{"compound": "ZnMg3O4", "space_group": "Pm-3m, no. 221", "method": "NEVPT2", "Ni²⁺ ³A_2 → ³T_2 transition energy [eV]": 1.12, "Ni²⁺ ³T_1(F) absorption band energy [eV]": 1.89, "energy of the ³T_1(³P) absorption band of Ni²⁺ [eV]": 3.45}
{"compound": "SnNiP(100) surface", "space_group": "P2_1/c, no. 14", "system": "spin-restricted", "method": "r2SCAN", "surface energy per unit area [J/m²]": 0.79}